First-principles data

crystal & space group & theory & remark & ΔEf [eV/atom] & measured \\
\hline
Sc1 Y4 Zn6 Zr1 & C2/m & DFT-r2SCAN & - & -0.35 & - \\
As1 Au1 Sr2 & R-3m & PET-MAD-S 1.6 (machine-learned potential) & - & -1.07 & - \\
Al1 Mo1 Nb1 Ti3 & I4/mmm & DFT-r2SCAN & - & -0.17 & - \\
MgSiN2 & Cm & TPSS & doubtful: it includes the strain energy of another functional's geometry & -1.12 & - \\
Ag1 Mg2 Ni1 & P4/mmm & SCAN+rVV10 & - & -0.20 & - \\
Nb1 Pt1 S6 Sn1 & P3m1 & HSE06+D3(BJ) & - & -0.74 & - \\
Co2 Pb3 Sn1 & Fmm2 & PET-OMat-S (machine-learned potential) & - & 0.23 & - \\
Ag4CuIn & P3m1 & PBEsol+D3(BJ) & doubtful: it includes the strain energy of another functional's geometry & 0.09 & - \\
HfZrMoN3 & P63mc & DFT-HSE06 & doubtful: it includes the strain energy of another functional's geometry & -1.12 & - \\
purple gold (AuAl2) & - & LAK & doubtful: it includes the strain energy of another functional's geometry & -0.37 & formation enthalpy -30.2 kcal/mol, or -0.437 eV/atom (298 K) \\
K2Cd2OSe2 & C2/m & MACE-MPA-0 (machine-learned potential) & - & -1.05 & - \\
Cd1 Fr2 H4 & I4/mmm & SOGGA & - & -0.08 & - \\
strontium hexafluorosilicate & R-3 & DFT-PBEsol & doubtful: it relaxed to a cell whose proportions differ from the given one's by over 8% & -3.54 & - \\
Ge1 S2 Se6 Sn3 & P3m1 & HSE06+D3(BJ) & - & -0.40 & - \\
Al1 Ta1 & P-6m2 & vdW-DF & - & -0.19 & Al1 Ta1 (phase not stated): formation enthalpy -19.2 kcal/mol (298 K) \\
CaScZn4 & Pmmm & SOGGA11 & - & -0.30 & - \\